compound, space group, system, functional, result
CdMg₆O₈Zn, C2/m, -, HSE06, computed widest band gap in the vicinity of the Fermi level 4.443 eV; computed HOMO-LUMO gap 4.443 eV
orthorhombic ruthenium diboride, -, "Sb_Ru center, 12.5% Sb doping", r²SCAN, density of states N(E) averaged over approximately EF ± 0.4 eV 0.297 states/eV per atom
L21 AlCo₂Ta, -, -, PBEsol+DMFT, largest screened d-shell local moment in the paramagnetic phase 0.494 μ_B; largest equal-time local magnetic moment of any d shell 1.457 μ_B
GaRhV₂, I4/mmm, "(100) slab, slab thickness = 6.2 Å", HSEsol, workfunction 4.61 eV